First-principles data

Compound; Case; Theory; Net spin on all the B atoms [electrons]; Net spin on all the N atoms [electrons]; Net spin on all the V atoms [electrons]
cubic BN; vanadium-on-B substitution, charge +1, spin 1/2, about D2d symmetry; r2SCAN on HSE06 geometries; 0.08; 0.00; 0.92